Simulation summary

Within PET-OMAD-S (machine-learned potential), Mg2Pt5Cu in I4/mmm, #139 is found to have an elastic constant C44 of 102.7 GPa, a Poisson's ratio (Hill average) of 0.311, a longitudinal speed of sound in a polycrystal of 4.225 km/s, a transverse speed of sound in a polycrystal of 2.212 km/s and an elastic Debye temperature of 301.2 K. Within MACE-MPA-0 (machine-learned potential), MgCd3S2Se2 in R3m, #160 is found to have an energy of formation of -0.69 eV/atom. Within rSCAN, Sc3Ru2Tl in P4/mmm, #123 is found to have a density of states within about 0.2 eV of the Fermi level of 0.448 states/eV per atom. Within WC, NaScSeTe in R3m is found to have an energy of formation of -1.39 eV/atom.